ordered Na₁.₂₅Li₀.₇₅S (Pm, No. 6) by hybrid DFT (HSE06) => mean distance from Li to its 3 nearest neighbours 2.482 Å, mean distance from Na to its 3 nearest neighbours 2.792 Å